{"compound": "Na interstitial in a-MoN", "system": "initial guess: largest voids, structure relaxed, mean across sites", "method": "DFT-r2SCAN", "remark": "not checked against measurements; a learned potential made the glass; the glass settled further at some sites", "E_sol (ref. bulk Na) [eV]": 0.13}
{"compound": "Ti silicate Ti-O scission by H2O2(aq) (cluster model Ti(OH)3-OSi(OH)3, no O-O scission)", "system": "plus 3 explicit H2O, etchant conc. 1 M, route beginning with attachment of the incoming group to the metal", "method": "ωB97M-V/SMD//B3LYP-D4", "remark": "this method missed its lab check; includes the metal's uptake of water; the metal may hold too few waters; forms with a further bridge, which can be much lower, were left out", "Gibbs energy ΔG at 25 °C of the third intermediate referenced to the separated reactants (uncleaved bond, new ligand other than water at the metal centre) [kJ/mol]": -38.6, "ΔG‡ of TS4 (H transfer) measured from the separated reactants at 25 °C [kJ/mol]": 3.0, "free energy of the fourth intermediate referenced to the isolated reactants, bond still whole with a new group other than water on the metal, T = 25 °C [kJ/mol]": -9.2, "ΔG of TS5 (Ti–O cleavage) vs. separated reactants at 25 °C [kJ/mol]": -0.6, "G(product complex) − G(separated reactants) at 25 °C [kJ/mol]": -10.9}
{"compound": "a single Al adatom on Ir(110)", "method": "r2SCAN+rVV10", "remark": "this method missed its lab check on barriers; the program warned about an electronic state; the slab's magnetism may be an artefact", "lowest hopping diffusion barrier [eV]": 0.310, "adatom migration barrier for hopping in the second most favorable direction [eV]": 1.336, "adatom–surface atom exchange barrier, Eex [eV]": 0.949}
{"compound": "restructured clean m-ZrO2(001) after adsorption of 8.4 HBr molecules per nm²", "system": "1.07 nm² supercell", "method": "r2SCAN+rVV10", "remark": "a rebuilt layer, which a real surface needn't reach", "vacuum level shift relative to the unmodified surface, referenced to the electrostatic potential deep in the slab [eV]": 0.51}
{"compound": "the aqueous cleavage of the Ge-O bond of Ge(OH)-OGeOH (a cluster model of GeO) by HCl", "system": "3 further explicit waters, etchant at 1 mol/L, its parts already together, an alternative to the lowest path found, associative path", "method": "LC-ωPBE-D3(BJ)/SMD//B3LYP-D4", "remark": "this method missed its lab check; rough, as a constrained structure stands in for a saddle", "activation free energy at 25 °C (largest rise from the reactants or any earlier minimum) [kJ/mol]": 25.5}
{"compound": "FeCl2 in its bulk form", "space_group": "C2/m", "system": "etch reaction FeCl2(s) + 2 CH3CN(g) → FeCl2(CH3CN)2(g)", "method": "RPBE//r2SCAN+rVV10", "remark": "only r2SCAN+rVV10 has a lab check's verdict", "energy change of the overall reaction per etched atom [eV]": -0.57}
{"compound": "amorphous In-Ga-Zn oxide (In:Ga:Zn = 1:4:1)", "system": "Ga atom (bonded to 5 O; to 6 O without the defect; 2.36 Å from the defect) at an O vacancy (charge 0; the missing O was bonded to 1 In, 1 Ga and 2 Zn; nearest metals Zn at 1.7 Å, In at 1.7 Å, Zn at 1.8 Å, Ga at 2.4 Å and Ga at 3.6 Å)", "method": "HSE06 on r2SCAN geometries", "remark": "such values missed their lab check; a learned potential made the glass", "C_Q(⁷¹Ga) [MHz]": -13.8}
{"compound": "hydroxylated monoclinic HfO2(-111), with 2.3 terminal OH and 2.3 bridging OH per nm²", "system": "band of the bend of OH bonded to Hf (one mode per cell) at the reacting site before the step O-H* + O-MoO2Cl* → (O)2MoO2* + HCl (earlier: MoO2Cl2 binds at O-H and loses Cl as HCl), 1.3 nm² cell", "method": "r2SCAN+rVV10", "remark": "other bonds also changed, which the equation doesn't show", "relative contribution of the named vibration to the band [%]": 76}